First-principles data

SiH$_{3}$N(CH$_{3}$)$_{2}$* → SiH$_{2}$N(CH$_{3}$)$_{2}$* + H* on NbSi$_{2}$(10$\bar{1}$2), Si-terminated, 3.9 CH$_{3}$O nm⁻² precoverage, 1.53 nm² cell / r2SCAN+rVV10//rev-vdW-DF2 (remark: the same calculation in rev-vdW-DF2 missed its lab check on clean surfaces' barriers; an adsorbed state may be short-lived; the layer rearranges into a higher form than its reference, and a lower one may exist) / energy barrier for the surface reaction from the adsorbed initial state: 0.01 eV
reaction Mo(cyclo[CCHCHCHCH])* → Mo* + cyclo[CCHCHCHCH]* on Mo/Si-terminated tetragonal MoSi2(110) / rev-vdW-DF2 (remark: this method missed its lab check; DFT didn't follow the whole path) / energy barrier for the surface reaction from the adsorbed initial state: 1.90 eV
the reaction Rh(MeCp)(chd)* → Rh(cyclo[CH2CHCHCHCHCH])(MeCp)* + H* on Rh(211), chd: 1,3-cyclohexadiene / optB88-vdW//rev-vdW-DF2 (remark: the same calculation in rev-vdW-DF2 missed its lab check; an adsorbate's ring lies on the surface, and has nearly left its metal; DFT didn't follow the whole path) / energy barrier for the surface reaction from the adsorbed initial state: 0.06 eV
the reaction CH3C(CH3)N* → CH3C(CH2)N* + H* on Ni/Si-terminated NiSi(010) (axes b < a < c) / optB88-vdW//rev-vdW-DF2 (remark: the same calculation in rev-vdW-DF2 missed its lab check) / energy barrier for the surface reaction from the adsorbed initial state: 0.79 eV
MoOCl$_{4}$* → MoCl$_{4}$* + O* on Mo(110) precovered with 5.3 CO/nm², 1.12 nm² cell / RPBE//rev-vdW-DF2 (remark: a pose with a barely broken bond is lower; an adsorbed state may be short-lived; it may split as it lands; the saddle has no imaginary mode on a rigid slab; the layer rearranges into a higher form than its reference, and a lower one may exist; further bonds break past the saddle; the top lies below the separated reactants or products) / energy barrier for the surface reaction from the adsorbed initial state: -0.01 eV
Al(N(CH$_{3}$)$_{2}$)3I* → Al(N(CH$_{3}$)$_{2}$)3* + I* on the Al-terminated D0₂₃ ZrAl$_{3}$(110) surface / r2SCAN+rVV10//rev-vdW-DF2 (remark: the same calculation in rev-vdW-DF2 missed its lab check) / energy barrier for the surface reaction from the adsorbed initial state: 0.58 eV
hydrogen transfer from adsorbed SiHI to the Si-terminated HfSi(210) surface (b < c < a setting) to form adsorbed SiI / optB88-vdW//rev-vdW-DF2 (remark: the same calculation in rev-vdW-DF2 missed its lab check) / energy barrier for the surface reaction from the adsorbed initial state: 0.50 eV
reaction Sc(Me-amd)Cp2* → Sc(CH3NC(CH3)NCH2)Cp2* + H* on Al/Sc-terminated Al3Sc(111) precovered with 15.3 Al per nm², 2.03 nm² cell, Me-amd: N,N'-dimethylacetamidinate / RPBE//rev-vdW-DF2 (remark: the surface itself rearranges; the layer rearranges into a higher form than its reference, and a lower one may exist; only an estimate, as no saddle converged; the reactant is unbound in this method, so this means little) / energy barrier for the surface reaction from the adsorbed initial state: 1.48 eV
MoI$_{4}$* → MoI$_{3}$* + I* on Mo$_{3}$Si(110), Si-terminated, 3.7 N(CH$_{3}$)$_{2}$ nm⁻² precoverage, 1.35 nm² cell / rev-vdW-DF2 (remark: this method missed its lab check on clean surfaces' barriers; the layer rearranges into a higher form than its reference, and a lower one may exist; the barrier may be too high, as the path starts above the reactants' lowest state; the search may have missed a lower arrangement of the layer) / energy barrier for the surface reaction from the adsorbed initial state: 1.14 eV
reaction Al(CH3CH(CH2)CH3)2(iPr-amd)* → Al(CH3CH(CH2)CH3)(iPr-amd)* + CH3CH(CH2)CH3* on Al/Cu-terminated η2-CuAl(001) (axes b < c < a), iPr-amd: N,N'-diisopropylacetamidinate / RPBE//rev-vdW-DF2 (remark: the reactant is unbound in this method, so this means little) / energy barrier for the surface reaction from the adsorbed initial state: 0.13 eV
reaction Co(acac)3* → Co(CH3C(O)CHC(CH2)O)(acac)2* + H* on Co/Si-terminated CoSi(100) precovered with 1.9 N(CH3)2 per nm², 1.56 nm² cell, acac: acetylacetonate / optB88-vdW//rev-vdW-DF2 (remark: the same calculation in rev-vdW-DF2 missed its lab check on clean surfaces' barriers) / energy barrier for the surface reaction from the adsorbed initial state: 0.59 eV / ΔE$_{TS}$ relative to the clean surface (gas-phase reference for both): 0.73 eV
reaction Ti(NH3)CpCl* → Ti(NH3)(Cp)* + Cl* on N/Ti-terminated TiN(100) / optB88-vdW//rev-vdW-DF2 (remark: the same calculation in rev-vdW-DF2 missed its lab check; the top lies below the separated reactants or products) / energy barrier for the surface reaction from the adsorbed initial state: 0.71 eV
the reaction RuCl(CO)2* → RuCl(CO)* + CO* on Al/Ru-terminated RuAl(110) / RPBE//rev-vdW-DF2 / energy barrier for the surface reaction from the adsorbed initial state: 0.25 eV
reaction HfH(cyclo[CCHCHCHCH])Cl* → HfH(cyclo[CCHCHCHCH])* + Cl* on Hf/N-terminated HfN(100) / r2SCAN+rVV10//rev-vdW-DF2 (remark: the same calculation in rev-vdW-DF2 missed its lab check) / energy barrier for the surface reaction from the adsorbed initial state: 0.99 eV
reaction Si3H8* → SiH3SiH2SiH2* + H* on Si-terminated IrSi(011) (axes b < a < c) precovered with 2.5 CH2CHCH2 per nm², 1.57 nm² cell / r2SCAN+rVV10//rev-vdW-DF2 (remark: the same calculation in rev-vdW-DF2 missed its lab check on clean surfaces' barriers; it may split as it lands; the saddle has no imaginary mode on a rigid slab; the layer rearranges into a higher form than its reference, and a lower one may exist; the saddle is mainly another motion than the bond's breaking) / energy barrier for the surface reaction from the adsorbed initial state: 0.66 eV
chlorine transfer from cyclo[C(CH$_{3}$)(SiCl$_{2}$)CHCHCHCH]* to the Sc/Si-terminated ScSi(010) surface (forming cyclo[C(CH$_{3}$)(SiCl)CHCHCHCH]* + Cl*, axes c < a < b) / r2SCAN+rVV10//rev-vdW-DF2 (remark: the same calculation in rev-vdW-DF2 missed its lab check; the saddle is mainly another motion than the bond's breaking; further bonds break past the saddle; the top lies below the separated reactants or products) / energy barrier for the surface reaction from the adsorbed initial state: 0.04 eV
elementary step IrCl(CO)$_{3}$* → Ir(CO)$_{3}$* + Cl* on Cl-covered Ir(111) with 6.8 preadsorbed Cl atoms per nm², 1.03 nm² cell / RPBE//rev-vdW-DF2 (remark: the barrier may be too high, as the path starts above the reactants' lowest state; the saddle has no imaginary mode on a rigid slab; the reactant is unbound in this method, so this means little) / energy barrier for the surface reaction from the adsorbed initial state: 0.69 eV
F loss from AlF$_{3}$* to give AlF$_{2}$* and F* on the Al-terminated (110) facet of Al$_{3}$Ta already carrying 8.6 C adatoms per nm², 1.4 nm² cell / r2SCAN+rVV10//rev-vdW-DF2 (remark: the same calculation in rev-vdW-DF2 missed its lab check on clean surfaces' barriers; the surface itself rearranges; the layer rearranges into a lower form than its reference; the layer has a lower arrangement that the search missed; counts from the reactant's rearranged layer; the top may be too high, as its layer is in a higher form than the reactant's; may include a further rebuilding of the surface) / energy barrier for the surface reaction from the adsorbed initial state: 0.41 eV
reaction Al(Me-amd)(C2H5)2* → Al(Me-amd)(C2H5)* + C2H5* on Al-terminated Ni2Al3(10-11), Me-amd: N,N'-dimethylacetamidinate / RPBE//rev-vdW-DF2 (remark: further bonds break past the saddle) / energy barrier for the surface reaction from the adsorbed initial state: 0.67 eV / transition-state energy relative to the gas-phase reactant: 0.27 eV
H$_{2}$O* → OH* + H* on Al/Cu-terminated θ-CuAl$_{2}$(101) / optB88-vdW//rev-vdW-DF2 (remark: the same calculation in rev-vdW-DF2 missed its lab check) / energy barrier for the surface reaction from the adsorbed initial state: 0.40 eV / transition-state energy relative to the gas-phase reactant: -0.14 eV
reaction TiCpCl2* → TiCpCl* + Cl* on Si-terminated TiSi(210) (axes b < c < a) / RPBE//rev-vdW-DF2 / energy barrier for the surface reaction from the adsorbed initial state: 0.37 eV
TiCl* → Ti* + Cl* on Al$_{3}$Ti(110), Al termination, C precoverage 10.7 nm⁻², 1.4 nm² cell / RPBE//rev-vdW-DF2 (remark: the surface itself rearranges; an adsorbed state may be short-lived; the layer has a lower arrangement that the search missed; may include a further rebuilding of the surface) / energy barrier for the surface reaction from the adsorbed initial state: 0.21 eV
the reaction Si2H6* → 2 SiH3* on Ni-terminated δ-Ni2Si(100) (axes b < a < c) precovered with 2.9 PF3 per nm², 1.05 nm² cell / r2SCAN+rVV10//rev-vdW-DF2 (remark: the same calculation in rev-vdW-DF2 missed its lab check on clean surfaces' barriers; the layer rearranges into a higher form than its reference, and a lower one may exist; it may split as it lands; the barrier may be too high, as the path starts above the reactants' lowest state; the saddle has no imaginary mode on a rigid slab; the barrier may be too low, as DFT didn't follow the whole path; an earlier saddle may be higher) / energy barrier for the surface reaction from the adsorbed initial state: 0.88 eV
Ru(acac)2(CO)$_{2}$* -> Ru(acac)2(CO)* + CO* on Ru(0001), B precoverage 23.9 per nm², 1.59 nm² cell, acac: acetylacetonate / RPBE//rev-vdW-DF2 (remark: the surface itself rearranges; the barrier may be too high, as the path starts above the reactants' lowest state; the saddle has no imaginary mode on a rigid slab; the search may have missed a lower arrangement of the layer; the reactant is unbound in this method, so this means little) / energy barrier for the surface reaction from the adsorbed initial state: 1.13 eV